First-principles data

With HSE06, we obtain for Nb2MoAl9 (space group Fmmm, No. 69) a transverse speed of sound in a polycrystal of 4.804 km/s and an elastic Debye temperature of 634.2 K. With CAM-B3LYP, we obtain for K3Lu3SeS5 (space group P31m, No. 157) a transverse speed of sound in a polycrystal of 2.454 km/s and an elastic Debye temperature of 273.3 K. With HSE06, we obtain for EuPtSn2Si (space group I4mm) a transverse speed of sound in a polycrystal of 2.129 km/s and an elastic Debye temperature of 248.8 K. With PBEsol, we obtain for Rb2PdO2 (space group Immm, No. 71) a transverse speed of sound in a polycrystal of 2.093 km/s and an elastic Debye temperature of 268.3 K.